Computed values

r2SCAN run on FeNi3B4 (space group Amm2), (010) surface, 7.1 Å film finished: net magnetic moment = 0.23 μB/atom
PBE run on FeCo₂Si(1 1 0) surface (space group Fm-3m), 7.9 Å thick finished: net magnetic moment = 1.26 μB/atom